First-principles data

r²SCAN+rVV10+SOC run on Nb6Mo5Ge (space group C2/m), tungsten incorporated on the molybdenum sublattice (site 3 of 3), substitution level 1/10 finished: near-Fermi-level density of states (DOS, window half-width ≈ 0.4 eV) = 0.582 states/eV per atom